Simulation summary

Formula	Symmetry	Case	Theory	Remark	Result
CuSn4	Ccce	-1.5% biaxial strain in the (010) plane	PET-MAD-S 1.6 (machine-learned potential)	doubtful	strain-induced change in total energy 4.112 meV atom⁻¹; direction-averaged in-plane stress σ_ip (positive for tension) -1.871 GPa
LiAuF6	R-3	-1.6% biaxial strain in the (0001) plane	DFT-LDA	-	strain-induced change in total energy 1.404 meV atom⁻¹; direction-averaged in-plane stress σ_ip (positive for tension) -1.347 GPa
orthorhombic Ba3Al2Si2	Immm, orthorhombic	(100) in-plane biaxial strain of +1.5%	PET-OMAD-S (machine-learned potential)	-	strain-induced change in total energy 3.158 meV atom⁻¹; direction-averaged in-plane stress σ_ip (positive for tension) 1.067 GPa
orthorhombic GeSi3	Imm2, orthorhombic	(010) in-plane biaxial strain of +1%	DFT-LDA	-	strain-induced change in total energy 2.706 meV atom⁻¹; direction-averaged in-plane stress σ_ip (positive for tension) 2.136 GPa
hexagonal Ge3Si	P-6m2, hexagonal	under uniaxial strain of +1% in the [0001] direction	DFT-LDA	-	strain-induced change in total energy 1.153 meV atom⁻¹; σ (uniaxial, tension positive) 1.736 GPa
rhombohedral Hf3SSe5	R3, rhombohedral	(0001) in-plane biaxial strain of +1%	PET-OMat-S+D3(BJ) (machine-learned potential)	-	strain-induced change in total energy 2.083 meV atom⁻¹; direction-averaged in-plane stress σ_ip (positive for tension) 1.377 GPa
orthorhombic BST50	Amm2, orthorhombic	(001) in-plane biaxial strain of -1.5%	DFT (PBE)	-	strain-induced change in total energy 2.648 meV atom⁻¹; direction-averaged in-plane stress σ_ip (positive for tension) -1.749 GPa
Ge9Si	I-4m2	+2.4% biaxial strain in the (001) plane, other dimensions held	GFN1-xTB (tight binding)	-	strain-induced change in total energy 12.71 meV atom⁻¹; direction-averaged in-plane stress σ_ip (positive for tension) 3.287 GPa
orthorhombic PdNiAg2	Pmmm, orthorhombic	(010) in-plane biaxial strain of -0.8%	SevenNet-l3i5 (machine-learned potential)	-	strain-induced change in total energy 0.943 meV atom⁻¹; direction-averaged in-plane stress σ_ip (positive for tension) -1.221 GPa
rhombohedral carbon	R-3m, rhombohedral	+1% [1-100] uniaxial strain, lateral dimensions fixed	vdW-DF2	-	strain-induced change in total energy 2.785 meV atom⁻¹; σ (uniaxial, tension positive) 9.528 GPa
GeBi2Te4	-	two-dimensional structure, both in-plane lattice constants changed by +1%	DFT (PBEsol)	-	strain-induced change in total energy 1.472 meV atom⁻¹; average in-plane stress σ_2D (+ tensile, − compressive) 1.008 N/m
orthorhombic zinc orthovanadate	Cmce, orthorhombic	(100) in-plane biaxial strain of +2.4%	SevenNet-0+D3(BJ) (machine-learned potential)	-	strain-induced change in total energy 7.642 meV atom⁻¹; direction-averaged in-plane stress σ_ip (positive for tension) 4.477 GPa
tetragonal Fe4CoPt5	P4/mmm, tetragonal	under uniaxial strain of -1.5% in the [100] direction	EAM (force field)	-	strain-induced change in total energy 1.498 meV atom⁻¹; σ (uniaxial, tension positive) -2.527 GPa
monoclinic Pb8Cd2S5Te5	Cm, monoclinic	under uniaxial strain of +1% in the [100] direction	SevenNet-0 (machine-learned potential)	-	strain-induced change in total energy 0.340 meV atom⁻¹; σ (uniaxial, tension positive) 0.335 GPa
rhombohedral In2SeS	R3m, rhombohedral	+1.5% [0001] uniaxial strain, lateral dimensions fixed	DFT-LDA	-	strain-induced change in total energy 0.233 meV atom⁻¹; σ (uniaxial, tension positive) 0.512 GPa
orthorhombic BaAg2ZrTe4	Cmm2, orthorhombic	under uniaxial strain of +3% in the [100] direction	DFT (PBE)	-	strain-induced change in total energy 2.528 meV atom⁻¹; σ (uniaxial, tension positive) 0.754 GPa
VMoN2	P63/mmc	-0.8% biaxial strain in the (0001) plane	MACE-MPA-0 (machine-learned potential)	-	strain-induced change in total energy 2.697 meV atom⁻¹; direction-averaged in-plane stress σ_ip (positive for tension) -5.867 GPa
trigonal potassium hexafluorogermanate	-	+1% [0001] uniaxial strain, lateral dimensions fixed	DFT (PBEsol)	-	strain-induced change in total energy -0.102 meV atom⁻¹; σ (uniaxial, tension positive) 0.428 GPa
tetragonal Sc2InAl2N5	I4/mmm, tetragonal	+2% [001] uniaxial strain, lateral dimensions fixed	DFT (PBEsol)	-	strain-induced change in total energy 4.028 meV atom⁻¹; σ (uniaxial, tension positive) 6.114 GPa
monoclinic Ga3B3N5As	Cm, monoclinic	under uniaxial strain of +2.4% in the [100] direction	DFT (PBE)	-	strain-induced change in total energy 2.508 meV atom⁻¹; σ (uniaxial, tension positive) 2.915 GPa
manganese aluminum boride MAB phase	-	under uniaxial strain of +2.4% in the [100] direction	CHGNet 0.3.0 (machine-learned potential)	-	strain-induced change in total energy 2.323 meV atom⁻¹; σ (uniaxial, tension positive) 3.309 GPa
trigonal Ta6CN2	P312, trigonal	under uniaxial strain of +1.2% in the [0001] direction	PET-OMAD-S (machine-learned potential)	-	strain-induced change in total energy 1.930 meV atom⁻¹; σ (uniaxial, tension positive) 3.758 GPa
monoclinic Be3Zn3S4Se2	Cm, monoclinic	under uniaxial strain of +1% in the [001] direction	PET-OMAD-S (machine-learned potential)	-	strain-induced change in total energy 0.631 meV atom⁻¹; σ (uniaxial, tension positive) 1.150 GPa
rhombohedral ScGaO3	R3c, rhombohedral	(0001) in-plane biaxial strain of +1%	DFT (PBE)	-	strain-induced change in total energy 2.338 meV atom⁻¹; direction-averaged in-plane stress σ_ip (positive for tension) 3.641 GPa